Computed values

Within PBEsol, Hg3ZnS2Te2 (space group Pmm2) (-2.4% biaxial strain in the (001) plane) (remark: without LO-TO splitting) is found to have an ω_max(Γ) of 264 cm^-1. rhombohedral AgI6InNaY (space group R3) (ε_biax = +2% in the (0001) plane) was studied in PBEsol (remark: without LO-TO splitting), where its ω_max(Γ) equals 155 cm^-1. Within r2SCAN, monoclinic ordered InP0.4As0.6 (space group Cm) (at 6 GPa) (remark: without LO-TO splitting) is found to have an ω_max(Γ) of 355 cm^-1. Within PET-OMat-S (machine-learned potential), tetragonal CoP2RuTi (space group I-4m2) (remark: without LO-TO splitting) is found to have an ω_max(Γ) of 550 cm^-1.